Calculated properties

thortveitite-type In2Ge2O7 in C2/m; HSE06; calculated least direct gap 3.86 eV; calculated band gap with spin-orbit coupling 3.86 eV [lab value: band gap = 4.43 eV]
tetragonal TiAl2Si in No. 119; r²SCAN; shear modulus 103 GPa; Young's modulus 244 GPa
Ta3NbMn4Co8Sb8 in R3m; r²SCAN; density 9.31 g/cm³; energy above competing phases 4 meV/atom; cohesive energy 4.49 eV/atom; states at Fermi level 0.42 per eV per atom
orthorhombic Ba2Sr3CaSi2O10 in No. 63; HSE06; net magnetic moment 0.00 μB per atom